Simulation summary

We ran transition-state theory with Eckart tunneling on ωB97M-V//ωB97X-D3(BJ) on the gas-phase proton-transfer reaction SiBr4 + HN(CH3)2 → SiBr3N(CH3)2 + HBr (remark: this method missed its lab check on rates) and found that its base-10 logarithm of the high-pressure-limit probability of reaction per collision at 100 °C is -7.7, its base-10 logarithm of the high-pressure-limit probability of reaction per collision at 200 °C is -7.2, its base-10 logarithm of the high-pressure-limit probability of reaction per collision at 300 °C is -6.9 and its base-10 logarithm of the high-pressure-limit probability of reaction per collision at 400 °C is -6.7.

When the gas-phase protolysis Cu(P(CH3)3)Cp + CH3OH → Cu(P(CH3)3)(CH3O) + CpH is calculated with transition-state theory with Eckart tunneling on ωB97M-V//ωB97X-D3(BJ) (remark: this method missed its lab check on rates), the base-10 logarithm of the high-pressure-limit probability of reaction per collision at 100 °C is -14.4, the base-10 logarithm of the high-pressure-limit probability of reaction per collision at 200 °C is -12.6, the base-10 logarithm of the high-pressure-limit probability of reaction per collision at 300 °C is -11.3 and the base-10 logarithm of the high-pressure-limit probability of reaction per collision at 400 °C is -10.4.

When the gas-phase ligand exchange Mo(C2H5)Cl3 + Zn(C2H5)2 → Mo(C2H5)2Cl2 + Zn(C2H5)Cl is calculated with transition-state theory with Eckart tunneling on ωB97M-V//ωB97X-D3(BJ) (remark: not checked against measurements; overstated, as the saddle lies below the reactants), the base-10 logarithm of the high-pressure-limit probability of reaction per collision at 100 °C is -7.2, the base-10 logarithm of the high-pressure-limit probability of reaction per collision at 200 °C is -7.2, the base-10 logarithm of the high-pressure-limit probability of reaction per collision at 300 °C is -7.2 and the base-10 logarithm of the high-pressure-limit probability of reaction per collision at 400 °C is -7.2.

We ran transition-state theory with Eckart tunneling on ωB97M-V//ωB97X-D3(BJ) on the gas-phase ligand exchange Sb(N(CH3)2)3 + SiH2Cl2 → Sb(N(CH3)2)2Cl + SiH2ClN(CH3)2 (remark: not checked against measurements; part of the path wasn't followed, so the barrier may be higher; a lower saddle may exist; overstated, as the saddle lies below the reactants) and found that its base-10 logarithm of the high-pressure-limit probability of reaction per collision at 100 °C is -8.6, its base-10 logarithm of the high-pressure-limit probability of reaction per collision at 200 °C is -8.3, its base-10 logarithm of the high-pressure-limit probability of reaction per collision at 300 °C is -8.0 and its base-10 logarithm of the high-pressure-limit probability of reaction per collision at 400 °C is -7.8.

When the gas-phase abstraction Si(CH3)3(N(CH3)2) + O → Si(CH2)(CH3)2(N(CH3)2) + OH is calculated with transition-state theory with Eckart tunneling on ωB97M-V//ωB97X-D3(BJ), the base-10 logarithm of the high-pressure-limit probability of reaction per collision at 100 °C is -4.9, the base-10 logarithm of the high-pressure-limit probability of reaction per collision at 200 °C is -4.6, the base-10 logarithm of the high-pressure-limit probability of reaction per collision at 300 °C is -4.4 and the base-10 logarithm of the high-pressure-limit probability of reaction per collision at 400 °C is -4.2.

When the gas-phase protolysis Ru(acac)2(CO)2 + H2O2 → Ru(acac)(OOH)(CO)2 + Hacac (Hacac: acetylacetone (enol), acac: acetylacetonate) is calculated with transition-state theory with Eckart tunneling on ωB97M-V//ωB97X-D3(BJ) (remark: this method missed its lab check on rates; part of the path wasn't followed, so the barrier may be higher), the base-10 logarithm of the high-pressure-limit probability of reaction per collision at 100 °C is -11.1, the base-10 logarithm of the high-pressure-limit probability of reaction per collision at 200 °C is -8.6, the base-10 logarithm of the high-pressure-limit probability of reaction per collision at 300 °C is -7.7 and the base-10 logarithm of the high-pressure-limit probability of reaction per collision at 400 °C is -7.2.

When the gas-phase proton-transfer reaction RuH(O)F3 + H2 → RuH2(O)F2 + HF is calculated with transition-state theory with Eckart tunneling on ωB97M-V//ωB97X-D3(BJ) (remark: this method missed its lab check on rates; a species has a lower, rearranged form), the base-10 logarithm of the high-pressure-limit probability of reaction per collision at 100 °C is -18.4, the base-10 logarithm of the high-pressure-limit probability of reaction per collision at 200 °C is -15.2, the base-10 logarithm of the high-pressure-limit probability of reaction per collision at 300 °C is -13.2 and the base-10 logarithm of the high-pressure-limit probability of reaction per collision at 400 °C is -11.7.

We ran transition-state theory with Eckart tunneling on ωB97M-V//ωB97X-D3(BJ) on the gas-phase oxidative addition Rh(Me-amd)(CO) + H2S → RhH(Me-amd)(SH)(CO) (Me-amd: N,N'-dimethylacetamidinate) (remark: this method missed its lab check on rates; in ωB97M-V at 300 °C it's limited by collisions, so only an upper bound; overstated, as the saddle lies below the reactants; may be far slower at low pressure) and found that its base-10 logarithm of the high-pressure-limit probability of reaction per collision at 100 °C is 0.0, its base-10 logarithm of the high-pressure-limit probability of reaction per collision at 200 °C is 0.0, its base-10 logarithm of the high-pressure-limit probability of reaction per collision at 300 °C is 0.0 and its base-10 logarithm of the high-pressure-limit probability of reaction per collision at 400 °C is 0.0.

We ran transition-state theory with Eckart tunneling on ωB97M-V//ωB97X-D3(BJ) on the gas-phase protolytic release of EtCpH from (EtCp)Rh(CO)2 by CH3OH, leaving Rh(CH3O)(CO)2 (EtCpH: 1-ethylcyclopentadiene) (remark: this method missed its lab check on rates) and found that its base-10 logarithm of the high-pressure-limit probability of reaction per collision at 100 °C is -23.9, its base-10 logarithm of the high-pressure-limit probability of reaction per collision at 200 °C is -18.6, its base-10 logarithm of the high-pressure-limit probability of reaction per collision at 300 °C is -15.4 and its base-10 logarithm of the high-pressure-limit probability of reaction per collision at 400 °C is -13.8.

When the homogeneous gas-phase ligand exchange Hf(N(CH3)2)4 + SiH2Cl2 → Hf(N(CH3)2)3Cl + SiH2ClN(CH3)2 is calculated with transition-state theory with Eckart tunneling on ωB97M-V//ωB97X-D3(BJ) (remark: not checked against measurements; a far lower saddle may exist; overstated, as the saddle lies below the reactants), the base-10 logarithm of the high-pressure-limit probability of reaction per collision at 100 °C is -1.1, the base-10 logarithm of the high-pressure-limit probability of reaction per collision at 200 °C is -2.3, the base-10 logarithm of the high-pressure-limit probability of reaction per collision at 300 °C is -3.1 and the base-10 logarithm of the high-pressure-limit probability of reaction per collision at 400 °C is -3.6.

When the gas-phase abstraction W(CH3)6 + CH3 → W(CH2)(CH3)5 + CH4 is calculated with transition-state theory with Eckart tunneling on ωB97M-V//ωB97X-D3(BJ) (remark: not checked against measurements), the base-10 logarithm of the high-pressure-limit probability of reaction per collision at 100 °C is -8.1, the base-10 logarithm of the high-pressure-limit probability of reaction per collision at 200 °C is -7.3, the base-10 logarithm of the high-pressure-limit probability of reaction per collision at 300 °C is -6.7 and the base-10 logarithm of the high-pressure-limit probability of reaction per collision at 400 °C is -6.3.

We ran transition-state theory with Eckart tunneling on ωB97M-V//ωB97X-D3(BJ) on the metathesis reaction Rh(CH2CHCH2)(CO)2 + GeH4 → RhH(CO)2 + GeH3CH2CHCH2 in the gas phase (remark: not checked against measurements) and found that its base-10 logarithm of the high-pressure-limit probability of reaction per collision at 100 °C is -14.2, its base-10 logarithm of the high-pressure-limit probability of reaction per collision at 200 °C is -11.9, its base-10 logarithm of the high-pressure-limit probability of reaction per collision at 300 °C is -10.6 and its base-10 logarithm of the high-pressure-limit probability of reaction per collision at 400 °C is -9.6.